{"formula": "ZrCo7", "sg": "P-6m2, no. 187", "xc": "DFT-r2SCAN", "E_form [eV atom⁻¹]": 0.1}
{"formula": "Hf2VIn", "sg": "P4/mmm", "xc": "DFT-r2SCAN", "E_form [eV atom⁻¹]": -0.1}